Computed values

## Al (space group Fm-3m), Si-O pair (Si on Al's site and interstitial O), 108-site supercell, 1.88 Å apart, sharing no host neighbours, O beside 3 Al
DFT (r2SCAN) results
d_min(O-Al): 1.89 Å

## O in the asymmetric 52.2° Σ75 GB with boundary planes (3 -4 0) and (2 -11 10) in CsCl-structure RuAl, lowest-energy decoration found, 4.5 solute atoms per nm²
DFT (r2SCAN) results
remark: the solute changed the boundary's structure; a lower structure may exist; without spin, though a magnetic state lies lower
minimum O–Al separation: 1.76 Å
average net Bader charge per O solute atom: -1.74 e
Voronoi volume averaged over the oxygen impurity atoms: 12.0 Å3

## tetragonal CuAl2 (space group I4/mcm, tetragonal), oxygen interstitial (O_i), most stable position, O coordination: 4 Al
DFT (r2SCAN) results
d_min(O-Al): 1.91 Å
distance from O to the nearest ideal Al lattice site: 1.81 Å

## interstitial O at the Σ5 (210)[001] symmetric tilt grain boundary in L12 Al3Sc, 2.68 solute atoms per nm²
DFT (r2SCAN) results
minimum O–Al separation: 1.84 Å
minimum O–Sc separation: 2.18 Å
Δδn (normal expansion, relative to clean GB): 0.16 Å